Computed values

Task: estimate the r2SCAN+rVV10//rev-vdW-DF2 result for H_ad on Cp/Ir(211) with a Cp surface density of 2.2 nm⁻² (supercell area of 1.82 nm²) (remark: the same calculation in rev-vdW-DF2 missed its lab check on clean surfaces; the clean surface's cell may differ in width).
Answer: ΔΔE_ads vs. clean surface (positive = weaker binding) 0.23 eV

Task: estimate the r2SCAN+rVV10 result for the band of the rock of CH3 bonded to N (mixed with the antisymmetric N-C stretch of CH3 bonded to N; the 3rd highest in wavenumber of 3 such; 2 modes per cell) at the reacting site after the step Zr-O-H* + Hf(NMe2)4 → Zr-O-Hf(NMe2)3* + HNMe2 (earlier: ZrCl4 binds at O-H and loses Cl as HCl, then H2O replaces the grafted group's Cl with OH, releasing HCl (three times)) on (101) surface of α-cristobalite SiO$_{2}$ with 4.9 Q³ silanols/nm² (1.6 nm² surface cell) (remark: such values missed their lab check in r2SCAN+rVV10; the product may have lower forms).
Answer: harmonic wave number of the lowest-energy mode in the band 1069 cm-1 and harmonic frequency ω of the band's highest-frequency mode 1074 cm-1

Task: estimate the HSE result for an O vacancy holding one H (charge 0; as H on metal; the missing O was bonded to 3 Ga; nearest metals Ga at 1.8 Å, Ga at 1.9 Å, Ga at 2.5 Å, Ga at 3.0 Å and Zn at 3.0 Å) in amorphous Ga-Zn-O with Ga:Zn = 5:1 (remark: not checked against measurements; a learned potential made the glass).
Answer: energy of charge state q minus the mean energy of states q−1 and q+1 (q is never stable when positive) 0.99 eV

Task: estimate the r2SCAN+rVV10//rev-vdW-DF2 result for dissociation of adsorbed TiBr$_{4}$ into TiBr$_{3}$* and Br* on Al-terminated Al$_{3}$Ti(110) bearing 7.1 CH$_{3}$ per nm² (supercell area of 1.4 nm²) (remark: the same calculation in rev-vdW-DF2 missed its lab check on clean surfaces' barriers; the layer has a lower arrangement that the search missed; the search may have missed a lower arrangement of the layer; the layer is metastable; getting through the layer probably has a higher barrier).
Answer: transition-state energy relative to the gas-phase reactant 0.56 eV

Task: estimate the optB86b-vdW on r2SCAN geometries result for vacancy-mediated migration of iron in tantalum boride (TaB$_{2}$) in #191 (Ta-site substitutional–vacancy pair, vacancy also on the Ta site).
Answer: magnetic moment of the iron atom in the minimum-energy configuration 0 μB

Task: estimate the rev-vdW-DF2 result for the band of the Ge-N stretch of N bonded to two C and Ge (one mode per cell) at the reacting site after the step SiMe3(NMe2) → SiMe3* + NMe2* on bare Ge(100), with buckled dimers (p(2×2)) (1.3 nm² cell) (remark: the product may have lower forms).
Answer: harmonic vibrational wavenumber ν̃ 526 cm-1

Q: What does PBEsol ΔSCF on r2SCAN+rVV10 geometries give for an O atom (in OS; bonded to S, and to Ti of the surface) of reacted SOCl2 (split into OS (on Ti) and 2 × Cl (on Ti)) on clean TiN(100) slab (adsorbed at an areal density of 0.86/nm²) (remark: its lab check passed, but had no case like this; other products may be lower)?
A: The E$_{B}$(O 1s) (E$_{F}$ = 0, calibrated to one experimental line) is 530.67 eV.

Task: estimate the HSE06 ΔSCF on r2SCAN+rVV10 geometries result for a Si atom (in SiH2; bonded to 2 H, and to N and Si of the surface) of reacted Si2H6 (split into SiH2 (on N and Si), H (on Si) and SiH3 (on N and Si)) on β-Si$_{3}$N$_{4}$ (0001) surface without adsorbates (adsorbed at an areal density of 0.67/nm²) (remark: not checked against measurements; the surface is metastable, as it has a lower form; other products may be lower).
Answer: Si 2p3/2 core-electron binding energy shift (ΔCEBE) relative to Si bound to 3 H and Si in an isolated Si$_{2}$H$_{6}$ molecule -0.32 eV

Q: What does transition-state theory on r2SCAN+rVV10 with PBEsol's prefactor give for Cl/Mo(100) (single adatom) (remark: this method missed its lab check on barriers; the slab's magnetism may be an artefact; only a scale, as the barrier is under 3 kT)?
A: The Γ$_{hop}$ per path in the second easiest direction at 400 °C is 2.1e+11 s⁻¹.

Task: estimate the r2SCAN+rVV10 result for tin sulfide (SnS$_{2}$) in #164 (1T, tension along [2$\bar{1}$$\bar{1}$0], other stresses relaxed) (remark: not checked against measurements; in r2SCAN+rVV10 an instability sets in before the peak).
Answer: engineering tensile strain at peak stress 30 %

Task: estimate the B2GP-PLYP-D3(BJ)//ωB97X-D3(BJ) result for the gas-phase dissociative electron attachment e⁻ + Ti(SiH3)(NMe2)3 → Ti(NMe2)3⁻ + SiH3 (remark: not checked against measurements; a ground state's spin is unsure).
Answer: 0 K thermochemical threshold energy 2.75 eV

Q: What does r2SCAN ΔSCF on r2SCAN+rVV10 geometries give for an N atom (bonded to 2 C and Si, and to Hf of the surface) of intact adsorbed SiMe3(NMe2) on bare m-HfO$_{2}$(001) surface (adsorbed at an areal density of 0.95/nm²) (remark: its lab check passed, but had no case like this; the surface is metastable, as it has a lower form; a bond of the surface opens)?
A: The binding energy E$_{b}$ of the nitrogen 1s level with respect to the vacuum level of the surface without adsorbates (calibrated to one measured line) is 405.02 eV.

Q: What does r2SCAN+rVV10 give for SiMe3(NHSiMe3) adsorbed on Si(111), with one Cl on each top Si atom (molecular adsorption, coverage 0.87 nm⁻²)?
A: The minimum non-bonding separation of adsorbate H from surface Cl is 2.80 Å.

Q: What does r2SCAN+rVV10 on rev-vdW-DF2 geometries give for an ordered monolayer of the carboxylic acid C5H10O2 (R-COOH → RCOO* + H*, R = butyl, H* on a surface anion) on uncovered β-Ga$_{2}$O$_{3}$ (010) surface (remark: not checked against measurements; the uncoated surface has a lower, rebuilt form; a small difference, which magnifies errors)?
A: The differential reaction energy per molecule from 1.46 to 2.91 molecules/nm² (negative = favorable) is -2.6 eV and the differential reaction energy per molecule from 2.91 to 4.37 molecules/nm² (negative = favorable) is -2.4 eV.

Task: estimate the TASK result for V_Si near the interface of Al$_{2}$O$_{3}$ on the 4H polytype of SiC, (0001) face (in 4H-SiC, 1.4 Å from C-face Al$_{2}$O$_{3}$/4H-SiC(000$\bar{1}$) interface 2, site coordinated by 4 C) (remark: one site in one model; the defect moves or rebonds away from this site; includes a wider rearrangement of the stack; not converged with the cell's size; the same calculation in HSE06 missed its lab check).
Answer: U_eff (q = +1) -0.13 eV

Q: What does rev-vdW-DF2//r2SCAN+rVV10 give for the reaction H2S(g) → SH* + H* (dissociative adsorption; SH goes to the Ga atom and H to the As atom) at the two atoms of one dimer (bare Ga and bare As) on (001)-oriented GaAs with a clean c(4×4)α surface (dimer at the centre of its block, simulation cell of 1.28 nm²) (remark: not checked against measurements)?
A: The adsorption energy before reaction (negative if bound) is -0.54 eV and the E(product) − E(separated reactants) is -0.57 eV.

Q: What does r2SCAN+rVV10 give for the reaction S-S + HCl → S-Cl + H-S of one molecule with one S-S bond in amorphous-phase GeS$_{2}$ (at one 2.05 Å bond picked for a low transition state, with the attacked S bonded to 1 S and 1 Ge, and the leaving S to 1 S and 1 Ge at an angle of 100° to the bond, in the product) (remark: a learned potential made the glass; the attacked bond doesn't fully break)?
A: The partial charge of the attacked sulfur from Bader analysis is -0.11 e, the QTAIM charge of the leaving S atom is -0.25 e, the QTAIM charge of the molecule's Cl atom is -0.35 e and the net atomic charge of the transferred H from Bader analysis is 0.04 e.

Q: What does GGA-PBEsol give for the band of the symmetric Ru-O stretch of O bonded to three Ru (the lower in wavenumber of 2 such; one mode per cell) at the reacting site after the step RuO4 → RuO3* + O* on bare ruthenium (0001) substrate (1.0 nm² surface cell) (remark: such values missed their lab check in r2SCAN+rVV10; the product may have lower forms)?
A: The harmonic vibrational wavenumber ν̃ is 521 cm-1.

Task: estimate the r²SCAN result for an In atom (bonded to 5 O; 3.69 Å from the defect) at an O vacancy holding one H (charge -1; as H on metal; the missing O was bonded to 2 In and 2 Zn; nearest metals Zn at 1.9 Å, In at 2.2 Å, In at 2.3 Å, Zn at 2.3 Å and Zn at 3.0 Å) in amorphous InGaZnO_x (In/Ga/Zn molar ratio 3/1/1) (remark: not checked against measurements; a learned potential made the glass; it may ionize in a larger cell; metals trap two of the electrons, and in HSE06 such forms are almost never as stable as charge +1; without the cell's charged background, about 0.2 eV higher per unit of positive charge; with the core hole its sign may differ).
Answer: In 1s binding energy shift without final-state effects, relative to the In average in the defect-free film -0.17 eV and In 1s binding energy shift in the initial-state approximation, relative to the same atom without the defect -0.14 eV

Q: What does RPBE on r2SCAN geometries give for vacancy-mediated migration of potassium in vanadium nitride (V$_{2}$N) in #162 (replacing vanadium, with a vanadium-site vacancy as its partner) (remark: not checked against measurements)?
A: The solute–vacancy binding energy (positive = attractive) is 2.66 eV.

Q: What does r²SCAN give for a Zn atom (bonded to 5 O at 2.04 to 2.18 Å) in amorphous In-Zn-O with In:Zn = 1:1 (pristine structure from quench run 5) (remark: such values missed their lab check; a learned potential made the glass)?
A: The nuclear quadrupole coupling constant C_Q of ⁶⁷Zn is -10.4 MHz and the asymmetry parameter η of the electric field gradient tensor is 0.68.

Q: What does r²SCAN give for an O atom (bonded to 1 In, 1 Ga and 1 Zn; 3.34 Å from the defect) at an O vacancy (charge 0; the missing O was bonded to 2 In and 2 Zn; nearest metals In at 1.6 Å, Zn at 1.8 Å, In at 2.3 Å, Zn at 2.5 Å and Zn at 3.4 Å) in amorphous In-Ga-Zn oxide (In:Ga:Zn = 2:1:3) (remark: such values missed their lab check; a learned potential made the glass)?
A: The ¹⁷O C_Q is 3.04 MHz and the asymmetry parameter η of the electric field gradient tensor is 0.49.

Task: estimate the r2SCAN molecular dynamics result for the recoil ejection of ZrF from the surface of fluorinated monoclinic ZrO$_{2}$($\bar{1}$11) at a coverage of 18.0 F nm⁻² (single-trajectory MD, 15.45 eV recoil of the whole ZrF group along the outward surface normal, 3 Zr-O and 4 Zr-F bonds to the surface, Zr 1.80 Å below the highest atom, 1.33 nm² cell, 0 K, departing fragment including ligands taken along by the kicked atoms and excluding any that broke off).
Answer: local magnetic moment of the ejected fragment (atomic spheres) at 98.34 fs 0.00 μB, local magnetic moment of the ejected fragment (atomic spheres) at 119.46 fs 0.00 μB, local magnetic moment of the ejected fragment (atomic spheres) at 143.12 fs 0.00 μB, local magnetic moment of the ejected fragment (atomic spheres) at 166.72 fs 0.00 μB and local magnetic moment of the ejected fragment (atomic spheres) at 194.8 fs 0.00 μB

Task: estimate the rev-vdW-DF2 result for Ni_W–H_ad complex in free-standing monolayer 2H-WS$_{2}$ (remark: a lower bound, as the guest's own compounds aren't counted; not checked against measurements).
Answer: formation energy when neutral (W-rich, with Ni from fcc Ni and H from H2 gas) 4.01 eV and formation energy when neutral (S-rich, with Ni from fcc Ni and H from H2 gas) 1.52 eV